Calculated properties

NbAs (I41md), self-supporting film (orientation (100), thickness 0.69 nm), 4-atomic-layer slab, ordered F adsorption on the top side at a coverage of 2.4 × 10¹⁴ atoms/cm², conduction along [010] at 300 K; PBEsol + non-self-consistent spin-orbit coupling on rescaled r2SCAN geometries (remark: not checked against measurements; a slightly lower magnetic state may exist; for the clean film: a slightly lower magnetic state may exist); ratio to the clean film's ballistic conductance (along the same crystal direction): 0.761